{"compound": "hexagonal Rb6HgS4", "space_group": "P6_3mc, hexagonal", "system": "bromine dopant on a sulfur site (8-fold site), 1/16 substitution", "method": "DFT (PBEsol)", "remark": "doubtful: the moment doesn't fit the electron count, so bands are partly filled on this k-mesh", "calculated largest eigenvalue gap in the neighborhood of the Fermi level [eV]": 1.497, "calculated energy of the lowest unoccupied state relative to the highest occupied state [eV]": 0.000}
{"compound": "orthorhombic Sc2Ni2Si(100)", "space_group": "Immm, orthorhombic", "system": "5.8 Å thin film", "method": "HSE06 hybrid DFT", "remark": "doubtful: the k-mesh, or the interpolation on it, may be too coarse", "average DOS within approximately ±0.2 eV of the Fermi level [states/eV per atom]": 0.491}
{"compound": "tetragonal BaSrAgSbO6", "space_group": "I-4, tetragonal", "method": "MACE-MPA-0 (machine-learned potential)", "remark": "doubtful: the cell and its end members may not have kept one structure", "mixing enthalpy with respect to I4/m Ba2AgSbO6 and I4/m Sr2AgSbO6 [meV atom⁻¹]": 5.866}
{"compound": "MgCdO2", "space_group": "Pmmn", "system": "(010) surface, 4.5 Å film", "method": "HSE06 hybrid DFT", "electron affinity (EA) [eV]": 3.02}
{"compound": "monoclinic Tl2Fe3S4", "space_group": "C2/m, monoclinic", "system": "neutral vacant thallium site, relative to the pure elements, supercell of 36 atoms", "method": "SevenNet-l3i5 (machine-learned potential)", "ΔEf [eV]": 0.03}
{"compound": "BaSiF6", "space_group": "Fm-3m", "system": "(110) surface, 6.0 Å film", "method": "HSE12+SOC", "calculated minimum direct band gap [eV]": 8.063}
{"compound": "Y6Cu6In2Ge", "space_group": "C2/m", "method": "PET-OMAD-S (machine-learned potential)", "formation energy from the elements [eV per atom]": -0.43}
{"compound": "Au2Zn2Al", "system": "film, in (010) orientation,, thickness: approx. 14 Å, indexing: ordered cell, substitution: Cu for outermost Au", "method": "HSE06 hybrid DFT", "remark": "doubtful: the cells may differ in a second way, such as a distortion that only some of them made, so their differences needn't come from the stated change", "average DOS within approximately ±0.2 eV of the Fermi level [states/eV per atom]": 0.268}
{"compound": "tetragonal Ca2Rh4Sn3Sb", "space_group": "P-4m2, tetragonal", "system": "neutral vacant tin site (4-fold site), 30-atom supercell", "method": "r2SCAN meta-GGA", "avg. 1NN radial relaxation around the defect (+ outward, − inward) [Å]": -0.095, "maximum atomic displacement in the host lattice [Å]": 0.115}
{"compound": "cubic V6PtIn", "space_group": "Pm-3, cubic", "method": "vdW-DF", "average DOS within approximately ±0.4 eV of the Fermi level [states/eV per atom]": 1.268}
{"compound": "trigonal Rb2RhF6", "space_group": "P-3m1, trigonal", "system": "barium dopant on a rubidium site, 1/6 substitution", "method": "r2SCAN+D3(BJ)", "net spin magnetic moment per cell [μ_B]": 2, "maximum local spin moment [μ_B]": 0.429}
{"compound": "rocksalt InAs", "system": "silicon dopant on an arsenic site, 1/16 substitution", "method": "PET-OMAD-S (machine-learned potential)", "substitutional energy [eV]": 1.05}
{"compound": "NbRhNi", "space_group": "Amm2", "system": "(010) surface, 7.2 Å film", "method": "r2SCAN meta-GGA", "average DOS within approximately ±0.2 eV of the Fermi level [states/eV per atom]": 0.910}
{"compound": "orthorhombic AgCu3(110)", "space_group": "Imma, orthorhombic", "system": "7.9 Å thin film", "method": "HSE06 hybrid DFT", "average DOS within approximately ±0.2 eV of the Fermi level [states/eV per atom]": 0.237}
{"compound": "tetragonal Ge2Si5", "space_group": "I-4m2, tetragonal", "system": "neutral vacant germanium site (site 1 of 2), 70-atom simulation cell, Ge-rich chemical potentials", "method": "PET-OMat-S (machine-learned potential)", "ΔEf [eV]": 2.81}
{"compound": "tetragonal LaOs2GaCuC", "space_group": "P4mm, tetragonal", "method": "DFT (PBEsol)", "atomic volume [Å³/atom]": 15.4}